First-principles data

amorphous Si$_{3}$N$_{4}$ surface with 4.3 NH$_{2}$ nm⁻² and 4.3 NH nm⁻², reaction NH2* + MeSO3H → O3SMe* + NH3 (MeSO3H = methanesulfonic acid), 1.16 nm² cell, gas at 10 Pa
functional: transition-state theory on optB88-vdW//r²SCAN+rVV10
remark: r2SCAN+rVV10 missed its lab check on sticking probabilities; its edge-sharing tetrahedra may be unusually reactive; one patch of a glass that a learned potential made; the slab has a lower form
log10 of the net rate per site in s⁻¹ at 150 °C, ignoring competing reactions: 4.4
log10 of the net rate per site in s⁻¹ at 250 °C, ignoring competing reactions: 3.9
log10 of the net rate per site in s⁻¹ at 350 °C, ignoring competing reactions: 3.2
log10 of the net rate per site in s⁻¹ at 450 °C, ignoring competing reactions: 2.7

amorphous SiO2 with 4.1 OH per nm², reaction O-H* + Hf(MeCp)2Me2 → O-Hf(MeCp)2Me* + CH4 (Hf(MeCp)2Me2 = dimethylbis(methylcyclopentadienyl)hafnium), 1.45 nm² cell, gas at 10 Pa
functional: transition-state theory on rev-vdW-DF2//r²SCAN+rVV10
remark: this method missed its lab check on sticking probabilities; one patch of a glass that a learned potential made; the slab has a lower form
log10 of the net rate per site in s⁻¹ at 150 °C, ignoring competing reactions: 2.7
log10 of the net rate per site in s⁻¹ at 250 °C, ignoring competing reactions: 1.8
log10 of the net rate per site in s⁻¹ at 350 °C, ignoring competing reactions: 1.1
log10 of the net rate per site in s⁻¹ at 450 °C, ignoring competing reactions: 0.7

clean W(110), reaction Hf(MeCp)2Me(OMe) → Hf(MeCp)2(OMe)* + Me* (Hf(MeCp)2Me(OMe) = methoxo(methyl)bis(methylcyclopentadienyl)hafnium) at a full inhibitor layer of bis(dimethylamino)dimethylsilane (bound by SiMe2(NMe2)2 → SiC4H12N* + C2H6N*; 1.3 per nm²), 1.48 nm² cell, gas at 10 Pa
functional: transition-state theory on rev-vdW-DF2//r²SCAN+rVV10
remark: not checked against measurements; a product has no bond to the surface, and might desorb; an unconfirmed saddle; the inhibitors move aside, over an unknown barrier; the product can fall back, so it assumes a further step that takes 1 s; with estimated vibrations
log10 of the net rate per site in s⁻¹ at 150 °C, ignoring competing reactions: -24.8
log10 of the net rate per site in s⁻¹ at 250 °C, ignoring competing reactions: -23.4
log10 of the net rate per site in s⁻¹ at 350 °C, ignoring competing reactions: -22.4

a-Al$_{2}$O$_{3}$ (7.2 OH/nm²), reaction OH* + CF3C2H4SH → C3H4F3S* + H2O, 1.11 nm² cell, gas at 10 Pa
functional: transition-state theory on ωB97M-V//r²SCAN+rVV10
remark: r2SCAN+rVV10 missed its lab check on sticking probabilities; a lower path may exist; one patch of a glass that a learned potential made; the slab has a lower form
log10 of the net rate per site in s⁻¹ at 150 °C, ignoring competing reactions: -2.8
log10 of the net rate per site in s⁻¹ at 250 °C, ignoring competing reactions: -2.7
log10 of the net rate per site in s⁻¹ at 350 °C, ignoring competing reactions: -2.5
log10 of the net rate per site in s⁻¹ at 450 °C, ignoring competing reactions: -2.4

clean Ru(0001), reaction [C2H2N3]H* + Ru(EtCp)2 → [C2H2N3]Ru(EtCp)* + EtCpH (Ru(EtCp)2 = bis(ethylcyclopentadienyl)ruthenium) at a full inhibitor layer of 1,2,4-triazole (bound by triazole → C2H3N3*; 3.8 per nm²), 1.57 nm² cell, gas at 10 Pa
functional: transition-state theory on rev-vdW-DF2//r²SCAN+rVV10
remark: not checked against measurements; the product can fall back, so it assumes a further step that takes 1 s; with estimated vibrations
log10 of the net rate per site in s⁻¹ at 150 °C, ignoring competing reactions: -31.0
log10 of the net rate per site in s⁻¹ at 250 °C, ignoring competing reactions: -26.4
log10 of the net rate per site in s⁻¹ at 350 °C, ignoring competing reactions: -22.0